Q: What does r²SCAN ΔSCF on r²SCAN+rVV10 geometries give for an O atom (in CO2; bonded to C) of reacted CO2 (inserted into a surface Si-Si bond) on (2×1)-reconstructed Si(100) surface with each dimer atom capped by one H (areal coverage of 0.85 per square nanometer) (remark: not checked against measurements; other products may be lower)?
A: The initial-state part of the O 1s shift (relative to O bonded to C in gaseous CO2) is -2.33 eV.